Simulation summary

| formula | space group | theory | hyperbolic spectral bandwidth Δ(ħω) [eV] | mean imaginary part of the interband dielectric function from 800 to 2500 nm |
|---|---|---|---|---|
| BaCuAl | P4/nmm | r2SCAN+rVV10 | 0.00 | 29 |
| monoclinic CaPtBr5 | C2/c | r2SCAN+rVV10 | 1.78 | 0.23 |
| orthorhombic TbSnGe | Cmcm | DFT (r2SCAN) | 0.00 | 29 |
| hexagonal BaRh3Zn2 | P6/mmm | DFT (r2SCAN) | 0.00 | 50 |
| tetragonal PdCuZn2 | P4/mmm | DFT (r2SCAN) | 0.00 | 15 |
| trigonal SrZrPt2Zn2 | P-3m1 | DFT (r2SCAN) | 0.48 | 32 |
| Sr3YAl8 | R3m | DFT (r2SCAN) | 0.00 | 38 |
| rhombohedral BaCuF6 | R-3m | DFT (r2SCAN) | 0.11 | 0.51 |
| rhombohedral SrPtSi2 | R-3m | DFT (r2SCAN) | 0.00 | 16 |
| Y2Pd3ZnAl4 | P-4m2 | DFT (r2SCAN) | 0.00 | 36 |
| rhombohedral LaSc2Au4Zn | R-3m | DFT (r2SCAN) | 0.00 | 50 |
| La8IrPt2C | P2/m | DFT (r2SCAN) | 0.00 | 33 |